{"compound": "the gas-phase ion-pair formation e⁻ + Se(SMe)2 → Se(SMe)⁺ + SMe⁻ + e⁻", "method": "ωB97M-V//ωB97X-D3(BJ)", "remark": "not checked against measurements", "thermochemical reaction threshold ΔE(0 K) [eV]": 8.80}